Relaxed structures from a DFT study of a Si dangling bond (backed by three Si) near the interface of SiO2 on Si(001)

They can include metastable forms and reference structures, such as a clean host or a free molecule. Learned potentials proposed many of the starting structures, and made any amorphous part.

A reaction's end (FH7O87Si166), relaxed in r2SCAN:
261
Lattice="12.1738 0 0 0 12.1738 0 -0.3008 0.1299 29.8115" pbc="T T T"
O 0.955 8.32 0.015
O 5.976 6.091 0.123
Si 9.354 11.262 0.113
O 3.798 1.397 0.229
Si 2.452 8.947 0.396
Si 2.25 0.921 0.543
O 10.409 10.099 0.487
Si 11.716 7.679 0.648
Si 7.107 10.576 0.632
Si 5.28 1.927 0.706
Si 4.496 5.56 0.657
Si 7.454 6.646 0.708
Si 11.807 3.916 0.754
Si 9.478 3.285 0.942
O 9.864 0.317 1.02
Si 2.313 10.98 1.68
Si 3.507 7.346 1.828
Si 6.1 0.083 1.93
Si 1.09 2.45 1.923
Si 10.896 9.44 1.932
Si 12.087 5.872 2.008
Si 7.186 8.613 1.957
Si 4.814 3.74 2.083
Si 8.376 4.986 2.075
Si 9.627 1.389 2.239
Si 0.504 10.425 3.167
Si 4.159 11.566 3.15
Si 2.895 3.149 3.307
Si 1.754 6.652 3.27
Si 5.306 8.021 3.255
Si 9.03 9.105 3.345
Si 11.561 1.801 3.444
Si 6.615 4.295 3.443
Si 10.228 5.562 3.406
Si 7.779 0.682 3.454
Si 3.527 1.23 4.561
Si 1.112 8.561 4.552
Si 4.733 9.814 4.641
Si 10.861 3.687 4.707
Si 2.35 4.923 4.726
Si 5.969 6.193 4.663
Si 8.427 10.964 4.689
Si 12.115 12.126 4.719
Si 7.19 2.485 4.803
Si 9.636 7.355 4.774
Si 1.766 0.619 6.022
Si 5.312 1.841 6.028
Si 11.51 7.981 6.028
Si 2.913 9.166 5.985
Si 6.578 10.372 6.026
Si 9.05 3.077 6.091
Si 0.508 4.314 6.055
Si 4.18 5.536 6.053
Si 7.784 6.745 6.072
Si 10.252 11.569 6.052
Si 9.658 1.236 7.409
Si 1.13 2.463 7.376
Si 4.761 3.683 7.391
Si 8.414 4.91 7.422
Si 12.087 6.143 7.399
Si 3.548 7.362 7.39
Si 7.189 8.566 7.424
Si 10.867 9.767 7.425
Si 2.342 10.977 7.39
Si 5.969 12.202 7.388
Si 7.809 0.644 8.741
Si 2.942 3.084 8.749
Si 11.483 1.864 8.753
Si 6.586 4.278 8.766
Si 10.257 5.529 8.756
Si 1.737 6.733 8.759
Si 5.372 7.943 8.778
Si 9.03 9.154 8.779
Si 0.517 10.402 8.767
Si 4.157 11.58 8.757
Si -0.087 0.061 10.127
Si 3.549 1.252 10.102
Si 7.221 2.465 10.121
Si 10.886 3.7 10.114
Si 2.359 4.905 10.121
Si 5.973 6.098 10.142
Si 9.625 7.312 10.142
Si 1.109 8.556 10.103
Si 4.77 9.772 10.126
Si 8.422 11.005 10.109
Si 1.734 0.666 11.493
Si 5.38 1.851 11.454
Si 9.051 3.109 11.473
Si 0.555 4.282 11.481
Si 4.157 5.5 11.529
Si 7.803 6.684 11.515
Si 11.466 7.931 11.467
Si 2.935 9.142 11.453
Si 6.598 10.401 11.469
Si 10.246 11.632 11.464
Si 9.67 1.305 12.829
Si -0.045 6.107 12.82
Si 7.177 8.554 12.796
Si 10.82 9.772 12.776
Si 2.322 10.965 12.78
Si 5.985 12.228 12.836
Si 1.175 2.489 12.901
Si 4.797 3.643 12.857
Si 8.436 4.87 12.926
Si 3.52 7.353 12.865
Si 8.98 9.201 14.129
Si 0.489 10.327 14.098
Si 4.133 11.553 14.142
Si 7.82 0.753 14.167
Si 11.486 1.908 14.223
Si 10.347 5.515 14.197
Si 5.364 7.984 14.176
Si 3.042 3.014 14.294
Si 6.57 4.231 14.287
Si 1.726 6.7 14.261
Si 9.714 7.407 15.446
Si 8.363 11.072 15.443
Si -0.108 12.156 15.425
Si 5.972 6.17 15.499
Si 3.586 1.104 15.635
Si 2.499 4.893 15.61
Si 1.042 8.55 15.571
Si 4.769 9.786 15.566
Si 10.917 3.718 15.651
Si 7.144 2.398 15.755
Si 7.939 6.597 16.665
Si 10.272 11.445 16.732
Si 1.77 0.106 16.81
Si 2.823 9.356 16.832
Si 6.44 10.932 16.79
Si 8.881 3.559 16.899
Si 0.681 4.329 16.94
Si 11.242 8.468 16.9
Si 5.536 1.053 17.004
Si 4.302 5.577 17.023
O 8.282 5.069 17.145
O 10.722 9.963 17.27
O 2.316 10.826 17.334
O 0.408 5.793 17.603
H 4.792 4.354 17.73
H 10.026 0.16 17.899
O 7.849 7.63 17.925
O 1.255 0.773 18.201
O 1.039 3.361 18.209
O 3.059 8.425 18.177
O 6.899 10.171 18.186
O 9.22 3.105 18.439
O 11.342 7.849 18.409
Si 4.146 7.307 18.656
Si 11.714 6.349 18.847
Si 7.031 8.686 18.827
O 10.377 5.465 18.978
O 5.534 8.094 18.959
Si 1.585 2.096 19.051
Si 4.611 1.353 19.203
O 3.197 2.192 19.236
Si 9.684 4.148 19.601
O 4.34 12.026 19.803
O 3.74 6.714 20.136
O 5.621 2.15 20.192
O 0.421 6.327 20.18
O 7.826 8.816 20.224
O 0.798 1.963 20.459
O 10.791 3.412 20.479
O 8.437 4.64 20.472
H 2.158 10.991 20.593
O 6.128 5.765 20.807
O 10.583 0.855 21.091
O 8.007 1.492 21.065
H 2.437 7.943 21.096
O 8.69 11.156 21.126
Si 3.483 11.393 21.054
Si 11.535 2.174 21.169
Si 4.739 6.364 21.386
Si 6.558 2.045 21.506
Si 8.136 9.697 21.547
Si 9.107 0.449 21.635
Si 7.3 4.938 21.553
Si 0.569 6.923 21.672
O 4.251 10.119 21.69
O 1.741 8.03 21.757
O 6.725 3.531 22.121
O 11.357 7.62 22.101
O 3.357 0.364 22.198
O 5.059 7.705 22.215
O 4.056 5.217 22.29
O 6.754 9.795 22.369
O 9.251 9.048 22.497
O 5.876 1.079 22.626
O 0.844 5.643 22.622
Si 5.252 9.26 22.611
O 11.742 2.595 22.709
O 7.814 5.823 22.806
Si 4.353 1.136 23.204
O 3.913 2.684 23.192
Si 10.419 8.242 23.244
O 9.04 0.555 23.252
O 10.04 4.607 23.255
Si 3.942 4.24 23.572
Si 11.039 3.489 23.861
Si 8.995 5.659 23.908
O 9.735 7.072 24.135
Si 1.129 5.285 24.164
O 11.306 9.166 24.244
O 4.978 9.428 24.207
O 2.556 4.572 24.313
O 11.298 0.237 24.46
Si 9.849 0.941 24.588
O 5.134 4.521 24.641
O 4.267 0.435 24.67
O 0.044 4.206 24.687
O 10.109 2.525 24.766
O 1.105 6.652 25.013
O 1.709 12.001 24.951
O 4.802 7.048 25.145
O 8.42 5.119 25.307
Si 5.44 8.502 25.461
O 7.068 8.493 25.601
Si 0.231 12.166 25.596
Si 3.104 12.267 25.744
Si 4.996 5.606 25.836
O 9.052 0.443 25.883
Si 11.198 9.391 25.854
O 9.604 9.43 26.12
O -0.235 10.775 26.313
O 2.286 8.513 26.447
O 0.34 1.333 26.547
Si 1.129 7.37 26.456
Si 8.082 9.257 26.62
O 2.943 1.396 26.715
F 11.065 5.489 26.748
O 6.308 5.763 26.746
O -0.264 8.176 26.663
O 3.313 11.002 26.722
Si 7.761 5.062 26.771
O 3.756 5.154 26.754
O 7.461 10.743 26.821
O 4.828 8.974 26.89
O 7.435 3.535 27.178
Si 3.32 9.469 27.236
Si 8.276 12.093 27.179
Si 1.59 1.908 27.44
O 1.763 3.55 27.645
H 11.149 5.124 27.618
O 1.495 6.227 27.572
O 7.261 1.025 27.761
Si 2.556 5.012 27.797
O 8.668 5.83 27.869
O 8.163 8.455 28.02
Si 7.258 2.508 28.403
O 9.324 11.74 28.361
H 0.341 3.955 28.508
Si 8.719 7.155 28.825
O 2.989 9.37 28.822
O 1.281 1.208 28.869
O 11.702 4.282 28.932
O 5.857 2.6 29.23
H 6.015 10.48 29.204
O 3.198 5.142 29.275
O 10.256 7.421 29.337
O 8.514 2.804 29.372

A reaction's end (FH7O87Si166), relaxed in r2SCAN:
261
Lattice="12.1738 0 0 0 12.1738 0 -0.3008 0.1299 29.8115" pbc="T T T"
O 0.96 8.311 0.017
O 5.961 6.079 0.108
Si 9.361 11.274 0.123
O 3.775 1.379 0.235
Si 2.455 8.942 0.404
Si 2.223 0.922 0.534
O 10.415 10.107 0.489
Si 4.472 5.553 0.638
Si 7.115 10.583 0.633
Si 5.257 1.915 0.694
Si 7.445 6.633 0.68
Si 11.717 7.684 0.656
Si 11.879 3.948 0.817
Si 9.513 3.295 0.91
O 9.887 0.32 1.036
Si 2.306 10.982 1.677
Si 3.509 7.341 1.831
Si 6.102 0.089 1.928
Si 7.19 8.605 1.939
Si 10.899 9.448 1.934
Si 1.108 2.44 1.958
Si 4.813 3.738 2.069
Si 8.395 4.987 2.054
Si 12.077 5.901 2.06
Si 9.654 1.412 2.237
Si 4.159 11.569 3.146
Si 5.313 8.02 3.248
Si 0.507 10.428 3.173
Si 2.913 3.148 3.321
Si 1.764 6.664 3.29
Si 9.027 9.107 3.337
Si 7.79 0.702 3.44
Si 6.625 4.294 3.419
Si 10.213 5.57 3.427
Si 11.569 1.807 3.466
Si 3.537 1.228 4.569
Si 1.118 8.57 4.564
Si 4.737 9.816 4.635
Si 10.86 3.694 4.719
Si 2.356 4.924 4.734
Si 5.977 6.19 4.651
Si 8.43 10.975 4.676
Si 12.12 12.126 4.729
Si 7.192 2.493 4.797
Si 9.63 7.368 4.784
Si 1.773 0.621 6.028
Si 5.321 1.843 6.03
Si 11.511 7.984 6.033
Si 2.922 9.172 5.989
Si 6.583 10.379 6.017
Si 9.048 3.08 6.095
Si 0.512 4.318 6.061
Si 4.191 5.537 6.051
Si 7.781 6.748 6.075
Si 10.252 11.569 6.051
Si 9.659 1.236 7.409
Si 1.133 2.464 7.379
Si 4.766 3.684 7.392
Si 8.415 4.914 7.425
Si 12.09 6.147 7.403
Si 3.555 7.364 7.389
Si 7.188 8.572 7.421
Si 10.869 9.77 7.428
Si 2.349 10.979 7.395
Si 5.975 12.204 7.388
Si 7.812 0.643 8.744
Si 11.485 1.865 8.753
Si 2.947 3.087 8.751
Si 6.589 4.279 8.77
Si 10.259 5.53 8.758
Si 1.743 6.736 8.759
Si 5.375 7.948 8.78
Si 9.031 9.154 8.78
Si 0.52 10.404 8.768
Si 4.164 11.583 8.76
Si -0.084 0.061 10.128
Si 3.553 1.255 10.103
Si 7.224 2.465 10.123
Si 10.887 3.7 10.115
Si 2.362 4.907 10.121
Si 5.976 6.101 10.143
Si 9.626 7.313 10.143
Si 1.113 8.558 10.104
Si 4.774 9.774 10.129
Si 8.425 11.003 10.111
Si 1.738 0.667 11.493
Si 5.384 1.851 11.456
Si 9.053 3.108 11.475
Si 0.558 4.283 11.481
Si 4.16 5.502 11.53
Si 7.805 6.685 11.517
Si 11.469 7.931 11.466
Si 2.938 9.144 11.454
Si 6.601 10.4 11.472
Si 10.25 11.631 11.465
Si 9.672 1.302 12.83
Si -0.042 6.107 12.819
Si 7.179 8.553 12.799
Si 10.823 9.771 12.777
Si 2.324 10.966 12.781
Si 5.989 12.227 12.837
Si 1.179 2.489 12.901
Si 4.8 3.644 12.858
Si 8.437 4.87 12.928
Si 3.523 7.354 12.865
Si 8.983 9.2 14.13
Si 0.492 10.325 14.099
Si 4.136 11.552 14.142
Si 7.822 0.75 14.169
Si 11.489 1.905 14.221
Si 10.349 5.514 14.197
Si 5.365 7.981 14.178
Si 3.045 3.014 14.294
Si 6.571 4.229 14.289
Si 1.729 6.701 14.26
Si 9.715 7.405 15.447
Si 8.365 11.069 15.447
Si -0.105 12.155 15.426
Si 5.97 6.167 15.503
Si 3.59 1.103 15.634
Si 10.918 3.714 15.648
Si 2.502 4.894 15.608
Si 1.044 8.548 15.573
Si 4.77 9.783 15.566
Si 7.146 2.395 15.756
Si 7.938 6.593 16.663
Si 10.276 11.444 16.733
Si 1.775 0.103 16.807
Si 2.825 9.353 16.836
Si 6.44 10.927 16.792
Si 8.884 3.556 16.897
Si 0.682 4.328 16.932
Si 11.244 8.467 16.901
Si 5.539 1.047 17.005
Si 4.3 5.573 17.03
O 8.287 5.066 17.144
O 10.727 9.963 17.272
O 2.319 10.824 17.335
O 0.398 5.79 17.594
H 4.79 4.347 17.73
H 10.031 0.159 17.901
O 7.844 7.625 17.924
O 1.263 0.775 18.198
O 1.049 3.365 18.202
O 3.06 8.423 18.181
O 6.89 10.163 18.19
O 9.224 3.102 18.437
O 11.341 7.847 18.411
Si 4.139 7.3 18.669
Si 11.713 6.345 18.843
Si 7.026 8.677 18.828
Si 1.596 2.099 19.042
O 10.377 5.464 18.988
O 5.531 8.081 18.971
Si 4.616 1.346 19.205
O 3.206 2.193 19.235
Si 9.675 4.147 19.601
O 4.336 12.022 19.809
O 5.632 2.138 20.192
O 0.431 6.321 20.17
O 3.723 6.714 20.15
O 7.827 8.805 20.221
O 0.803 1.969 20.446
O 10.774 3.408 20.489
O 8.415 4.641 20.455
H 2.15 10.996 20.595
O 6.086 5.73 20.811
O 10.6 0.863 21.129
O 8.012 1.467 21.074
H 2.429 7.946 21.107
O 8.725 11.134 21.119
Si 3.476 11.394 21.06
Si 11.55 2.185 21.169
Si 4.717 6.36 21.406
Si 6.562 2.027 21.51
Si 7.279 4.925 21.543
Si 8.134 9.688 21.542
Si 9.118 0.43 21.638
Si 0.56 6.917 21.662
O 4.233 10.115 21.699
O 1.733 8.019 21.77
O 6.736 3.513 22.126
O 11.342 7.614 22.073
O 3.351 0.366 22.202
O 5.07 7.709 22.21
O 4.021 5.24 22.336
O 6.745 9.817 22.347
O 9.222 9.017 22.509
O 5.873 1.068 22.63
O 0.816 5.632 22.616
Si 5.251 9.265 22.61
O 11.807 2.639 22.7
O 7.786 5.828 22.789
Si 4.35 1.134 23.21
O 3.915 2.684 23.187
O 9.99 4.566 23.185
Si 10.409 8.218 23.23
O 9.037 0.511 23.257
Si 3.906 4.233 23.599
Si 11.03 3.507 23.816
Si 8.974 5.632 23.874
O 9.752 7.025 24.117
Si 1.102 5.297 24.163
O 11.296 9.142 24.228
O 4.993 9.431 24.209
O 2.489 4.511 24.317
O 11.322 0.204 24.437
Si 9.873 0.901 24.57
O 4.268 0.435 24.675
O 10.141 2.495 24.715
O -0.066 4.307 24.72
O 5.084 4.507 24.679
O 1.131 6.679 24.982
O 1.725 11.96 24.954
O 4.82 7.046 25.122
O 8.437 5.065 25.276
Si 5.452 8.495 25.459
O 7.079 8.499 25.609
Si 0.247 12.137 25.588
Si 11.193 9.368 25.839
Si 3.114 12.248 25.754
O 9.102 0.458 25.897
Si 5.001 5.619 25.858
O 9.604 9.416 26.111
O -0.229 10.744 26.3
Si 1.142 7.373 26.441
O 0.339 1.315 26.523
H 10.424 3.062 26.527
O 2.282 8.522 26.462
O 11.888 8.127 26.633
Si 8.082 9.276 26.625
O 2.931 1.357 26.733
O 6.35 5.783 26.71
O 3.346 10.983 26.725
Si 7.805 5.062 26.76
O 3.75 5.241 26.791
O 7.476 10.771 26.792
O 4.836 8.945 26.895
O 7.39 3.575 27.222
Si 3.339 9.457 27.25
Si 8.288 12.115 27.177
O 10.235 3.584 27.313
Si 1.579 1.92 27.432
O 1.804 3.535 27.549
H 11.031 4.096 27.48
O 1.429 6.197 27.529
O 7.26 1.045 27.727
Si 2.51 4.995 27.788
O 8.733 5.927 27.769
O 8.164 8.518 28.05
Si 7.224 2.511 28.407
O 9.319 11.756 28.371
Si 8.722 7.185 28.806
O 3.002 9.359 28.834
O 1.252 1.231 28.867
F -0.096 4.47 29.141
O 5.799 2.573 29.196
H 6.034 10.5 29.196
O 3.144 5.15 29.277
O 10.251 7.44 29.35
O 8.425 2.762 29.444

A reaction's end (FH7O87Si166), relaxed in r2SCAN:
261
Lattice="12.1738 0 0 0 12.1738 0 -0.3008 0.1299 29.8115" pbc="T T T"
O 0.962 8.314 0.018
O 5.965 6.075 0.112
Si 9.368 11.269 0.123
O 3.795 1.391 0.227
Si 2.457 8.942 0.405
Si 2.245 0.928 0.547
O 10.43 10.117 0.503
Si 7.12 10.576 0.635
Si 5.279 1.925 0.697
Si 4.477 5.554 0.65
Si 7.452 6.622 0.683
Si 11.722 7.675 0.658
Si 11.855 3.963 0.77
O 9.867 0.338 1.014
Si 9.512 3.301 0.957
Si 2.316 10.982 1.681
Si 3.513 7.344 1.837
Si 6.109 0.086 1.928
Si 1.1 2.457 1.935
Si 7.2 8.598 1.939
Si 10.909 9.441 1.942
Si 4.816 3.738 2.078
Si 8.389 4.992 2.082
Si 12.085 5.89 2.053
Si 9.644 1.401 2.245
Si 4.166 11.568 3.15
Si 0.515 10.426 3.178
Si 2.906 3.143 3.314
Si 1.764 6.66 3.29
Si 5.32 8.018 3.251
Si 9.034 9.101 3.343
Si 6.62 4.296 3.438
Si 10.224 5.573 3.433
Si 7.79 0.688 3.452
Si 11.575 1.801 3.454
Si 3.538 1.228 4.569
Si 1.122 8.566 4.568
Si 4.744 9.813 4.639
Si 10.864 3.687 4.714
Si 2.358 4.919 4.733
Si 5.975 6.191 4.664
Si 8.431 10.965 4.686
Si 12.123 12.127 4.729
Si 7.194 2.487 4.803
Si 9.636 7.364 4.793
Si 1.775 0.619 6.03
Si 5.321 1.84 6.034
Si 11.515 7.985 6.039
Si 2.926 9.169 5.992
Si 6.585 10.373 6.027
Si 9.053 3.077 6.096
Si 0.513 4.313 6.061
Si 4.187 5.536 6.059
Si 7.784 6.746 6.082
Si 10.256 11.567 6.054
Si 9.661 1.234 7.412
Si 1.135 2.462 7.382
Si 4.768 3.682 7.397
Si 8.418 4.91 7.428
Si 12.092 6.143 7.405
Si 3.555 7.362 7.396
Si 7.189 8.568 7.431
Si 10.871 9.77 7.434
Si 2.35 10.977 7.397
Si 5.976 12.201 7.393
Si 7.814 0.642 8.748
Si 11.486 1.863 8.757
Si 2.948 3.084 8.755
Si 6.59 4.277 8.774
Si 10.261 5.528 8.762
Si 1.742 6.734 8.764
Si 5.375 7.944 8.787
Si 9.033 9.153 8.786
Si 0.523 10.403 8.773
Si 4.164 11.58 8.765
Si -0.083 0.06 10.133
Si 3.553 1.252 10.108
Si 7.225 2.463 10.128
Si 10.888 3.699 10.119
Si 2.363 4.905 10.126
Si 5.977 6.098 10.148
Si 9.628 7.311 10.148
Si 1.112 8.556 10.109
Si 4.773 9.772 10.134
Si 8.425 11.003 10.116
Si 1.738 0.666 11.498
Si 5.384 1.849 11.461
Si 9.054 3.107 11.48
Si 0.558 4.281 11.486
Si 4.16 5.499 11.535
Si 7.806 6.683 11.522
Si 11.468 7.931 11.473
Si 2.937 9.142 11.46
Si 6.601 10.399 11.477
Si 10.25 11.63 11.47
Si 9.673 1.302 12.836
Si -0.043 6.105 12.825
Si 7.179 8.552 12.805
Si 10.822 9.771 12.784
Si 2.323 10.965 12.786
Si 5.987 12.226 12.843
Si 1.177 2.488 12.907
Si 4.799 3.641 12.863
Si 8.438 4.869 12.932
Si 3.522 7.352 12.87
Si 8.982 9.2 14.136
Si 0.491 10.326 14.107
Si 4.134 11.552 14.148
Si 7.822 0.749 14.175
Si 11.488 1.905 14.228
Si 10.348 5.513 14.203
Si 5.365 7.981 14.183
Si 3.044 3.013 14.3
Si 6.571 4.228 14.293
Si 1.728 6.699 14.267
Si -0.107 12.155 15.435
Si 5.969 6.165 15.507
Si 9.714 7.404 15.453
Si 8.363 11.068 15.453
Si 3.586 1.103 15.641
Si 2.5 4.893 15.614
Si 1.042 8.548 15.578
Si 4.767 9.783 15.571
Si 10.917 3.714 15.655
Si 7.146 2.395 15.76
Si 7.936 6.592 16.667
Si 10.273 11.442 16.741
Si 1.772 0.104 16.82
Si 2.823 9.353 16.841
Si 6.437 10.928 16.796
Si 8.882 3.556 16.905
Si 0.68 4.327 16.94
Si 11.242 8.466 16.908
Si 5.537 1.05 17.007
Si 4.299 5.572 17.034
O 8.285 5.066 17.152
O 10.724 9.962 17.28
O 2.317 10.823 17.345
O 0.4 5.789 17.605
H 4.79 4.348 17.737
H 10.027 0.157 17.909
O 7.839 7.625 17.927
O 1.263 0.773 18.214
O 1.044 3.362 18.211
O 3.057 8.422 18.187
O 6.883 10.163 18.195
O 9.221 3.103 18.446
O 11.342 7.847 18.418
Si 4.135 7.298 18.673
Si 7.021 8.676 18.831
Si 11.713 6.345 18.851
O 10.376 5.464 18.995
O 5.527 8.079 18.979
Si 1.592 2.1 19.056
Si 4.616 1.353 19.205
O 3.204 2.196 19.247
Si 9.672 4.149 19.609
O 4.342 12.027 19.808
O 5.635 2.147 20.19
O 0.427 6.321 20.181
O 3.717 6.711 20.154
O 7.823 8.804 20.224
O 0.799 1.978 20.462
O 10.767 3.411 20.502
O 8.412 4.648 20.462
H 2.151 10.999 20.586
O 6.079 5.731 20.816
O 10.6 0.865 21.142
O 8.016 1.481 21.079
H 2.422 7.934 21.116
O 8.712 11.143 21.105
Si 3.476 11.397 21.052
Si 11.546 2.192 21.186
Si 4.71 6.361 21.41
Si 6.563 2.036 21.509
Si 7.276 4.931 21.548
Si 8.13 9.696 21.537
Si 9.115 0.432 21.638
Si 0.554 6.909 21.676
O 4.231 10.119 21.697
O 1.738 8 21.791
O 6.733 3.519 22.133
O 11.341 7.621 22.083
O 3.347 0.37 22.195
O 5.065 7.711 22.211
O 4.016 5.243 22.346
O 6.743 9.819 22.348
O 9.226 9.039 22.504
O 5.872 1.072 22.623
O 0.795 5.622 22.63
Si 5.248 9.268 22.607
O 11.791 2.647 22.719
O 7.78 5.837 22.795
Si 4.349 1.135 23.2
O 3.911 2.684 23.195
O 9.993 4.591 23.199
Si 10.406 8.235 23.231
O 9.027 0.491 23.258
Si 3.896 4.234 23.606
Si 11.008 3.509 23.841
Si 8.972 5.653 23.876
O 9.738 7.05 24.121
Si 1.085 5.288 24.177
O 11.293 9.161 24.23
O 4.985 9.433 24.206
O 2.478 4.508 24.324
O 11.315 0.245 24.451
Si 9.846 0.917 24.571
O 4.271 0.422 24.66
O 10.088 2.507 24.711
O -0.077 4.296 24.744
O 5.071 4.506 24.692
O 1.115 6.675 24.989
O 1.718 11.987 24.956
O 4.824 7.046 25.125
O 8.435 5.09 25.283
Si 5.448 8.5 25.455
O 7.075 8.505 25.599
Si 0.241 12.144 25.582
Si 3.123 12.243 25.742
Si 11.187 9.379 25.841
O 9.093 0.43 25.893
Si 4.982 5.621 25.867
O 9.599 9.429 26.115
O -0.234 10.76 26.3
Si 1.138 7.382 26.441
O 2.277 8.533 26.446
O 0.344 1.335 26.545
O 11.886 8.142 26.634
Si 8.079 9.267 26.628
O 2.953 1.359 26.715
O 6.328 5.772 26.736
O 3.339 10.983 26.717
Si 7.781 5.069 26.756
O 3.737 5.25 26.802
O 7.47 10.758 26.824
O 4.833 8.948 26.891
H 11.212 2.134 27.092
O 7.451 3.557 27.199
Si 3.334 9.456 27.246
Si 8.297 12.101 27.19
Si 1.633 1.925 27.451
F 10.588 2.696 27.545
O 1.441 6.222 27.536
O 1.827 3.534 27.556
O 7.292 1.043 27.759
Si 2.5 5.012 27.809
O 8.759 5.868 27.777
O 8.163 8.462 28.024
Si 7.261 2.521 28.416
H 11.467 4.021 28.353
O 9.343 11.733 28.367
Si 8.736 7.149 28.805
O 2.997 9.358 28.828
O 1.285 1.213 28.862
O -0.256 4.531 29.043
O 5.836 2.59 29.204
H 6.035 10.489 29.202
O 3.144 5.155 29.291
O 8.47 2.829 29.427
O 10.252 7.444 29.351
